[vdW-DF-cx] Na2Se (space group P-3m1, no. 164) (remark: without LO-TO splitting): highest-frequency Γ mode without LO–TO splitting = 183 cm^-1